When ZrSn2S2Se4 (Cm) (at 1 GPa) is calculated with HSE06+D3, the volume is 25 Å³ per atom. When Si4CSn3 (Pmm2) (-2% biaxial strain in the (001) plane) is calculated with r²SCAN, the volume is 21 Å³ per atom.